Computed values

1. orthorhombic AuPb2Sn2 (space group Aea2): PET-MAD-S 1.6 (machine-learned potential) formation energy 0.0 eV/atom
2. orthorhombic TiVW2N2 (space group Imm2), (100) facet, 6.3 Å thick film: GGA-PBE mean distance to the nearest neighbour 2.037 Å, distance between the film's outermost nuclei 4.626 Å, shortest distance between two atoms 1.928 Å
3. CdHg2ZnS4 (space group Amm2), neutral Li interstitial, 32-atom cell, from the pure elements: PET-OMAD-S (machine-learned potential) formation energy -1.2 eV
4. GeSi2 (space group Imm2), (010) surface, 11.8 Å film, hydrogen-capped: r2SCAN meta-GGA calculated band gap 1.2 eV
5. Hf2N2S (space group P63/mmc), (11-20) surface, 7.1 Å film: GGA-PBEsol electron affinity 4.4 eV
6. hexagonal GaS (space group P6_3mc), 2D slab, 2 monolayers: DFT-LDA (remark: doubtful) hole mass (harmonic mean over directions) 4.334 m_e
7. wurtzite MgO (space group P6_3mc), point defect Vac_{Mg} (q = 0), 48-atom supercell, O-rich conditions: GGA-PBEsol formation energy 3.5 eV
8. hexagonal SnSSe (space group P6_3mc), point defect Sb_{Se}, +1.6% biaxial strain in the (0001) plane (indexed on the ordered cell), 25% Sb doping: DFT-LDA calculated gap between filled and empty levels 0.000 eV